A sheet of BiSb3Se3STe2 was studied in HSEsol (remark: doubtful: it includes the strain energy of another functional's geometry), where its energy of mixing from BiSb3Se4Te2 and BiSb3S4Te2 as such sheets equals 3.634 meV/atom.
The (001) surface of CoNiGeSi in P21/m (5.9 Å film) was studied in DFT (r2SCAN), where its density of states within about 0.2 eV of the Fermi level equals 0.475 states/eV per atom.